Computed values

When dissolved Sn in Ni2Si [No. 62] (chemical potentials bounded by the elemental phases or spontaneous vacancy formation, competing compounds not considered) is calculated with PBEsol on r2SCAN geometries (remark: the same calculation in r2SCAN missed its lab check; this route is in doubt), the activation energy for Ni-vacancy-mediated diffusion at equilibrium under Ni-rich conditions, referenced to the most stable site is 5.71 eV and the equilibrium activation energy for diffusion by the Ni vacancy mechanism, relative to its most stable site (Si-rich limit) is 1.96 eV.